Formula, Symmetry, Functional, Remark, Calculated blueshift of the absorption onset from the bandgap [eV], Threshold energy for direct absorption of 10 per micrometer [eV], Direct absorption coefficient at 589 nm [per μm], Limiting efficiency of a 0.5-micrometre-thick solar cell based on the direct absorption spectrum [%]
K2PbCoO4, I-4, r2SCAN+U shifted to the HSE06 gap, -, 0.23, 2.36, 6.3, 25.0
Ca2CuZn2As3, "P63/mmc, hexagonal", r2SCAN shifted to the HSE06 gap, -, 1.06, 2.53, 4.9, 12.0
FeAsP, "P21/c, monoclinic", r2SCAN shifted to the HSE06 gap, -, 0.46, 2.15, 6.8, 17.8
MnPdRuO6, C2/c, r2SCAN+U shifted to the HSE06 gap, -, 0.15, 1.87, 21, 25.8
TlPbI2Cl, "Cmcm, orthorhombic", r2SCAN shifted to the HSE06 gap with spin–orbit coupling, -, 0.15, 2.87, 0.00, 14.1
ordered Zr0.75Ti0.25Se2, "R-3m, rhombohedral", r2SCAN+rVV10 shifted to the HSE06 gap, -, 0.46, 1.55, 46, 14.6
NbS2I2, "C2/m, monoclinic", r2SCAN+rVV10 shifted to the HSE06 gap, -, 0.42, 3.20, 0.00, 10.3
Cs4LaPm3Se8, "R-3m, rhombohedral", r2SCAN+rVV10 shifted to the HSE06 gap, 4f levels left out, 0.42, 3.24, 0.00, 3.6
PuICl2, "Cmcm, orthorhombic", r2SCAN+rVV10 shifted to the HSE06 gap, -, 0.00, 2.77, 0.00, 13.7
ZnIrSbO6, "P42nm, tetragonal", r2SCAN shifted to the HSE06 gap, -, 0.14, 2.10, 10, 23.0
Mg2TaNi3Sb3, Cc, r2SCAN shifted to the HSE06 gap, -, 0.53, 1.27, 39, 14.6
HgAl2Te4, I-4, r2SCAN+rVV10 shifted to the HSE06 gap, -, 0.06, 2.66, 1.6, 21.2
Tl2PtS2, Pbam, r2SCAN shifted to the HSE06 gap, -, 0.87, 1.80, 28, 6.3
Mg2GeTe4, Pnma, r2SCAN+rVV10 shifted to the HSE06 gap, -, 0.61, 2.25, 7.9, 17.6
AgCd2AlS4, "I-42m, tetragonal", r2SCAN shifted to the HSE06 gap, -, 0.14, 4.03, 0.00, 10.0
Na2BiScS4, "P2/m, monoclinic", r2SCAN shifted to the HSE06 gap with spin–orbit coupling, -, 0.08, 2.99, 0.00, 9.6
Mg2Nb2VO8, "C2/c, monoclinic", r2SCAN+U shifted to the HSE06 gap, -, 0.04, 2.27, 3.1, 21.2
C20H10O2, "C2/c, monoclinic", r2SCAN+rVV10 shifted to the HSE06 gap, -, 0.00, 2.55, 0.00, 10.0
CrPTeS3, C2/m, r2SCAN+rVV10 shifted to the HSE06 gap, -, 0.46, 2.43, 2.1, 16.0
SrAgBiSe3, "P21/m, monoclinic", r2SCAN+rVV10 shifted to the HSE06 gap, -, 0.51, 2.70, 1.0, 16.9
Rb2NbSe2S, "C2/m, monoclinic", r2SCAN+rVV10 shifted to the HSE06 gap, -, 0.27, 3.36, 1.9, 14.5
Rb3Sr3IO8, "R-3m, rhombohedral", r2SCAN shifted to the HSE06 gap, -, 2.17, 5.47, 0.87, 13.2
Bi4PdO7, "C2/m, monoclinic", r2SCAN shifted to the HSE06 gap, -, 1.17, 3.14, 0.12, 7.4
FrGeH3, Pmn21, r2SCAN+rVV10 shifted to the HSE06 gap, -, 0.09, 3.57, 0.00, 8.4